Computed values

Fe3Ge4Sb3(100) (space group Im-3m) by r2SCAN meta-GGA → surface energy 0.6 J/m²
Sr2AlVO6 (space group Fm-3m), temperature: 300, grain: 20 by HSE06 hybrid DFT → lattice thermal conductivity along c at 300 K by the Boltzmann equation in HSE06 7.12 W/(m K)